DFT results

Calculations on Hf4Pd15Al (P4/mmm) with r2SCAN yield a mean Bader charge on hafnium atoms of 1.84 e, a mean Bader charge on palladium atoms of -0.60 e and a mean Bader charge on aluminum atoms of 1.59 e. With r2SCAN+rVV10, we obtain for Hg2TaV2S6 (P-1) a μ_0M of 0.16 T and a spin polarization at the Fermi level of 82 %. With r2SCAN, we obtain for Y6RuPd5 (Cmmm) an E_form of -0.80 eV/atom. With r2SCAN, we obtain for HfNb6Mo2 (C2/m) an imaginary part of the interband dielectric function at 3 eV of 20 and an imaginary part of the interband dielectric function at 5 eV of 17. With HSE06, we obtain for Rb2Ni2TeO6 (C2/m) a calculated direct gap E_g^dir of 4.12 eV and a calculated E_g^SOC of 4.11 eV. Calculations on Cu2ZrBr6 (R-3) with r2SCAN+rVV10 yield an E_form of -1.00 eV/atom. With r2SCAN shifted to the HSE06 gap, we obtain for Na3B3O4(OH)4 (Cc) a direct absorption onset at α = 1 μm⁻¹ of 7.02 eV, a calculated energy difference ΔE (absorption onset minus band gap) of 0.35 eV, a direct absorption onset at α = 10 μm⁻¹ of 8.27 eV, an α_dir(589 nm) of 0.00 per μm and a limiting efficiency of a 0.5-micrometre-thick solar cell based on the direct absorption spectrum of 0.0 %. Calculations on the 197Au Mössbauer spectrum of AuBi (Fm-3m) with r2SCAN+rVV10 yield an electric quadrupole splitting at the gold nucleus of 0.00 mm/s.